Calculated properties

| Compound | Symmetry | System | Method | Remark | Result |
|---|---|---|---|---|---|
| PbSn$_{2}$Te$_{3}$ | Immm | (010) facet, t$_{film}$ = 15.9 Å | HSE06 | - | specific surface energy 0.17 J/m2 |
| Ruddlesden-Popper Ba2ZrO4 | I4/mmm | Sr substituting for Zr, 1 in 5 | revPBE0 | - | calculated width of the largest electronic gap close to E$_{F}$ 3.675 eV; calculated energy gap between occupied and unoccupied states 0.848 eV; total magnetization of the cell 2 Bohr magnetons; highest spin moment of any atom 0.861 Bohr magnetons |
| Sr$_{3}$Pb$_{5}$O$_{8}$ | Cm | - | r2SCAN+rVV10 | - | reciprocal of the direction-averaged inverse hole effective mass 0.549 m0 |
| MgTiIrPt | I$\bar{4}$m2 | (100) facet, t$_{film}$ = 10.3 Å | rMS-RPBEl | - | calculated band gap E$_{g}$ 0.00 eV |
| InAl$_{4}$P$_{2}$As$_{3}$ | Cm | neutral V$_{Al}$ defect (site 2 of 4), 30-atom host supercell, chemical potentials taken from the elemental phases | PET-OMat-S+D3(BJ) (machine-learned potential) | - | defect formation enthalpy ΔH$_{f}$ 4.22 eV |
| Nb$_{3}$MoCo$_{8}$ | P3m1 | - | r2SCAN | - | unit-cell parameter a 4.771 Å; c 7.827 Å |
| Cu6InO8 | Fm-3m | Cd substituting for In, 1 in 4 | HSE06 | - | near-Fermi-level density of states (DOS, window half-width ≈ 0.4 eV) 0.333 states/eV per atom |
| FeCoSi | - | (010) film, about 7 Å thick, with Zr for the outermost Co | HSE06 | - | calculated band gap E$_{g}$ 0.00 eV |
| CsLiFeS2 | Cmme | P substituting for S, 1 in 12 | r2SCAN+rVV10 | - | total magnetization of the cell 23 Bohr magnetons; highest spin moment of any atom 3.387 Bohr magnetons |
| AgCu$_{2}$Al | Pmmn | (100) facet, t$_{film}$ = 12.9 Å | PBEsol | - | electron work function 4.86 eV |
| CsCl-type MnPd | - | Cd$_{Mn}$ defect, 1 out of 16 | r2SCAN | - | near-Fermi-level density of states (DOS, window half-width ≈ 0.4 eV) 0.464 states/eV per atom; spin polarisation near the Fermi level -3.37 %; total magnetization of the cell 4.751 Bohr magnetons; highest spin moment of any atom 4.132 Bohr magnetons |
| AlVNb$_{2}$O$_{8}$ | Cm | - | HSE06 | - | ΔE$_{f}$ -2.94 eV per atom |
| tetragonal CeAu4Zn2 | I4/mmm | (100) surface plane, 10.4 Å thick film | rVV10 | - | magnetic moment 0.14 μB/atom |
| MoIrCo3Ni3 | P-4m2 | - | r2SCAN | - | near-Fermi-level density of states (DOS, window half-width ≈ 0.4 eV) 0.991 states/eV per atom; spin polarisation near the Fermi level -7.50 %; highest spin moment of any atom 1.812 Bohr magnetons |
| La$_{3}$Al$_{2}$O$_{7}$ | I4/mmm | - | PBEsol | - | unit-cell parameter a 3.754 Å; c 20.08 Å |
| BaFeO6I | P312 | (11-20) surface, 5.2 Å film | HSE12s | not the ground state | highest spin moment of any atom 2.883 Bohr magnetons |
| Ge$_{2}$SSe | P2$_{1}$/c | 2D form, 2L | LDA | - | CBM depth below vacuum 3.81 eV |
| IrZn8 | - | (100) film, about 8 Å thick ({110} on the underlying cubic axes), with Hg for the outermost Zn | PBEsol | - | near-Fermi-level density of states (DOS, window half-width ≈ 0.2 eV) 0.332 states/eV per atom |
| Ir$_{3}$RuO$_{8}$ | R$\bar{3}$ | - | r2SCAN | - | calculated band gap E$_{g}$ 0.00 eV |
| perovskite SrHfS$_{3}$ | Pnma | (100) facet, t$_{film}$ = 14.1 Å | r2SCAN+D3(BJ)+SOC | - | ionization potential (IP) 6.31 eV |
| Mg2Au3Ag3 | Immm | (010) surface, 9.6 Å film | mBEEF | doubtful | near-Fermi-level density of states (DOS, window half-width ≈ 0.2 eV) 0.297 states/eV per atom |
| Pd$_{2}$SeS$_{3}$ | P2$_{1}$ | - | rVV10 | - | near-Fermi-level density of states (DOS, window half-width ≈ 0.4 eV) 0.214 states/eV per atom |
| Y$_{2}$GeAs | - | (010)-oriented slab, slab thickness of about 11 Å, indexed in the ordered cell, Y atoms nearest the surface replaced with Lu | optB86b-vdW | - | electron work function 4.28 eV |
| Sr$_{3}$Cu$_{2}$Fe$_{2}$As$_{4}$ | P$\bar{3}$m1 | neutral V$_{Sr}$ defect (next to 6 As, 3 Cu and 3 Fe), 33-atom supercell | r2SCAN+rVV10 | - | near-Fermi-level density of states (DOS, window half-width ≈ 0.4 eV) 0.351 states/eV per atom; spin polarisation near the Fermi level -15.09 %; total magnetization of the cell 20.38 Bohr magnetons; highest spin moment of any atom 3.215 Bohr magnetons |